First-principles data

Compound & Space group & Case & Theory & Remark & Magnetic moment of Rh (on the site nearest the fault plane) [μB] & Magnetic moment of Rh (far from the fault) [μB] \\
\hline
platinum (Pt) & Fm$\bar{3}$m & Rh on Pt's site at the top of the slip by 1/6[11-2] on (111) & DFT (r2SCAN) & this method probably overstates the magnetism & 0.82 & 0.68 \\